Compound  Space group  Functional  Shear modulus of elasticity [GPa]  E [GPa]  Poisson's ratio  Crystallographic density Dx [g/cm^3]  Incompressibility K [GPa]  Universal elastic anisotropy index
La₂MnGaO₆  P2₁/c, monoclinic  r2SCAN+U  79.6  205  0.29  6.85  160  0.16
Ba₂Mg₃In₅  P4̄m2, tetragonal  r2SCAN  25.8  63.2  0.22  5.15  37.9  0.19
SrCaAuBi  F-43m  r2SCAN+rVV10  22.1  56.9  0.29  7.68  44.2  0.92
Sc₅Co₄Ni  P4/mmm, tetragonal  r2SCAN  63.6  158  0.24  5.56  103  0.03
Ir6Al2B  Fm-3m  r2SCAN  137  356  0.30  16.6  292  0.04
MgNi5Al4  P4/mmm  r2SCAN  68.0  177  0.30  5.82  149  2.6
Sn3(P2O7)2  P-1  r2SCAN+rVV10  31.1  76.4  0.23  3.68  43.9  0.93
La₂Rh₄ZnGa₃  P4̄m2, tetragonal  r2SCAN  30.5  84.6  0.39  8.54  124  0.31